DFT results

the reaction Ru(cyclo[CH2CHCHCHCHCH])* → Ru* + cyclo[CH2CHCHCHCHCH]* on Ru(10-11) by rev-vdW-DF2 (remark: this method puts whole depositions too far uphill) → Δ$_r$E for separately adsorbed species -0.18 eV
interstitial oxygen in low-density amorphous InGaZnO$_4$ (5.24 g/cm³), ε$_F$ at the CBM, chemical potential from ½O$_2$, site with a peroxo group for q = 0, binding Ga (1.89 Å) and Zn (2.11 Å) through one O, Ga (1.93 Å) and Zn (2.18 Å) through the other by DD-PBE0 (remark: a learned potential made the glass; not checked against measurements, and a related check on crystals missed; one site in one model) → formation energy in charge state 0 0.69 eV, formation energy in charge state -2 -2.50 eV
amorphous Al$_2$O$_3$ surface with an OH density of 7.2 nm⁻², reaction Mo(CO)6 → Mo(CO)5* + CO at a full inhibitor layer of 1-octanethiol (bound by OctSH + OH* → C8H17S* + H2O; 4.5 per nm²), lateral cell area: 1.11 nm² by optB88-vdW//r2SCAN+rVV10 (remark: not checked against measurements; from a constrained structure, not a true saddle; one patch of a glass that a learned potential made; the slab has a lower form) → transition-state level, with the zero of energy at the separated reactants 4.05 eV, E$_{TS}$ − E$_{IS}$, with the adsorbed state as initial state (IS) 4.66 eV
interstitial molecular O$_2$ in amorphous indium zinc oxide (In:Zn = 1:5), mean for sites next to voids, Fermi energy at the conduction band edge, with respect to gaseous O$_2$ by HISS (remark: a learned potential made the glass; not checked against measurements, and a related check on crystals missed; without dispersion) → formation energy in charge state -1 -0.04 eV, formation energy in charge state -2 -0.84 eV
a-InGaZnO (In:Ga:Zn = 3:1:2), In atom (bonded to 6 O at 2.04 to 2.29 Å), defect-free quenched configuration #7 by HSE06 on r2SCAN geometries (remark: such values missed their lab check, which had only other elements; a learned potential made the glass) → ¹¹⁵In quadrupolar coupling constant C_Q -278 MHz
CH3OH adsorbed on Mo(110) precovered with 7.1 F per nm², 1.12 nm² cell by rev-vdW-DF2 → d$_{min}$(O–Mo), adsorbate O to surface Mo 2.31 angstrom, max. C-H bond length (adsorbate) 1.10 angstrom, carbon–oxygen bond length in the adsorbate 1.46 angstrom, oxygen–hydrogen bond length in the adsorbate 1.00 angstrom
otherwise H-covered Ge(110), band of the Ge-H stretch of GeH bonded to two Ge (one mode per cell) at the reacting site after the step GeH3* → GeH* + H2(g) (at two bonded surface atoms (Ge-GeH3 and Ge-H)), 1.4 nm² cell by GGA-PBEsol (remark: the product may have lower forms) → mean bond length ⟨r⟩ of the stretching bonds 1.602 angstrom
hafnium dioxide [P2$_1$/c], monoclinic baddeleyite phase, a < b < c, β = 100°, [100] tension, all other stress components relaxed by r²SCAN → Hf-O bond length (most elongated bond of this type) under a tensile strain of 10% 2.246 angstrom, Hf-O bond length (most elongated bond of this type) under a tensile strain of 11.2% 2.291 angstrom, Hf-O bond length (most elongated bond of this type) under a tensile strain of 11.6% 2.330 angstrom
α-cristobalite SiO$_2$(101) with 4.9 Q3 silanols (single Si-OH) per nm², reaction O-AlMe2* → O-Al(CH2)* + CH4 (hydrogen transfer between ligands; following O-H* + AlMe3 → O-AlMe2* + CH4; the grafted Al is bonded to one O and one OH of the surface), 1.63 nm² slab cell by transition-state theory on r2SCAN+rVV10 (remark: not checked against measurements; a lower path may exist) → log10 k (k in s⁻¹) at 100 °C -27.1, log10 k (k in s⁻¹) at 200 °C -18.6, log10 k (k in s⁻¹) at 300 °C -13.1, log10 k (k in s⁻¹) at 400 °C -9.1
Sn-substituted Pca2₁ HfO$_2$, 25% of cation sites, fully relaxed, one Hf$_{24}$Sn$_8$O$_{64}$ special quasirandom structure (SQS), single-domain, x_1 along the long axis and x_3 along P, with P referenced to fluorite by GGA-PBEsol (remark: not checked against measurements) → elastic modulus C44 85 GPa, elastic modulus C55 61 GPa, elastic modulus C66 115 GPa
H$_2$O$_2$-induced Ge–Ge bond oxidation in a GeH$_2$(GeH$_3$)-GeH$_3$ cluster modeling elemental Ge under aqueous conditions, etchant conc. 1 M, single-step oxidation, 3 added explicit H₂O by ωB97M-V/SMD//B3LYP-D4 (remark: this method missed its lab check; B3LYP-D4 and ωB97M-V disagree, so the saddle may be misplaced; probably too high, as this functional overestimates saddles with a long O-O bond; ωB97M-V's barriers for Ge and SiGe are far above those from measured etch rates) → activation free energy at 25 °C (largest rise from the reactants or any earlier minimum) 179.5 kJ/mol, log10 of the pseudo-first-order Eyring rate constant per bond in s⁻¹ at 25 °C and 1 mol/L etchant -18.7, decimal logarithm of the second-order Eyring rate coefficient per bond in dm³ mol⁻¹ s⁻¹ at 25 °C and infinite dilution -18.7
solid Ni(C7H14NS2)2 (C7H14NS2 has SMILES CCCCN(CC)C(=S)[S-]), molecular crystal, space group P21/c, 2 formula units per primitive cell by PBE0-D4//rev-vdW-DF2 (remark: the same calculation in rev-vdW-DF2 missed its lab check on differences between like compounds; melting and decomposition are ignored; this method overstates metal-organics' vapor pressures, on average over tenfold; a very soft mode may overstate the entropy and pressure) → base-10 logarithm of the vapor pressure in Pa at 25 °C -8.8, base-10 logarithm of the vapor pressure in Pa at 200 °C 2.2, base-10 logarithm of the vapor pressure in Pa at 250 °C 3.9, base-10 logarithm of the vapor pressure in Pa at 300 °C 5.4, subl. temp. (VP = 1 mmHg) 472 K